{"compound": "hcp Hf", "method": "PBE", "magnetic moment [μB per atom]": 0.00}
{"compound": "Y2CI2", "space_group": "R-3m", "method": "r2SCAN+rVV10", "density [g/cm³]": 5.47, "energy above competing phases [meV/atom]": -7, "cohesive energy [eV/atom]": 5.07}